ZnAlSbTe (R3m), (11-20) surface, 8.7 Å film / HSE06 / calculated energy band gap: 1.94 eV
AgGeSc (#187), (11-20) facet, thickness t = 4.3 Å / HSE06 / calculated energy band gap: 0.00 eV
NbTi$_3$Zn$_8$ (#156), Al$_\text{Zn}$ (site 1 of 4), site fraction 1/24 / r2SCAN+rVV10 (remark: doubtful: it includes the strain energy of another functional's geometry) / substitution energy: -0.33 eV
Al$_2$MnPd (#123) / PBEsol+DMFT / long-time d-shell moment in the paramagnet (maximum over sites): 2.523 μ_B / largest equal-time local magnetic moment of any d shell: 2.938 μ_B
InGa5As3Sb3 (P1), Hg substituting for Ga (site 4 of 5), 1 in 20 / AM05 (remark: doubtful: it includes the strain energy of another functional's geometry) / substitution energy: 0.92 eV
MoPt2Si3 (Pmc21), Sn substituting for Si (next to 1 Mo, 5 Pt and 2 Si), 1 in 12 / BEEF-vdW / substitution energy: 1.04 eV
La$_3$N$_6$V$_2$ (#139), (101) facet, thickness t = 11.4 Å / HSE06 / electronic density of states near the Fermi level (within about 0.2 eV): 0.148 states/eV per atom
CaMgP$_2$Sr, (110)-oriented slab, around 8 Å in thickness, indices relative to the ordered structure's axes / MGGAC / valence band maximum below the vacuum level: 3.24 eV
Cd3Se2Te (Imm2) / HSE06 / cell parameter a: 4.446 Å / b-axis lattice constant: 13.34 Å / c-axis lattice parameter: 6.272 Å / mass per unit volume: 5.562 g/cm3 / average nearest-neighbor distance: 2.688 Å / shortest interatomic distance: 2.663 Å
B$_2$BaBe$_2$F$_2$O$_6$Zn (#147) / r2SCAN+D3(BJ)-ATM / formation energy from the elements: -2.96 eV atom⁻¹
magnesium metatitanate (#2), (010) facet, thickness t = 9.7 Å / PBEsol / surface energy: 1.07 J/m²
CsH$_4$KPd (#119) / SCAN+rVV10 / calculated energy band gap: 2.74 eV
9R-BaRuO3 (R-3m), Cd substituting for Ru (site 2 of 2), 1 in 6 / HSE06 (remark: doubtful: it includes the strain energy of another functional's geometry) / substitution energy: 1.50 eV
CdMg$_3$S$_6$Zn$_2$ (#8), Na$_\text{Mg}$ (site 1 of 3), site fraction 1/9 / r2SCAN / substitution energy: 2.86 eV
YFe2Ga2C (P4/mmm), Lu substituting for Y, 1 in 4 / r2SCAN / electronic density of states near the Fermi level (within about 0.4 eV): 0.516 states/eV per atom
lanthanum yttriate (#191), (10-11) facet, thickness t = 12.1 Å / PBEsol / surface energy: 0.75 J/m²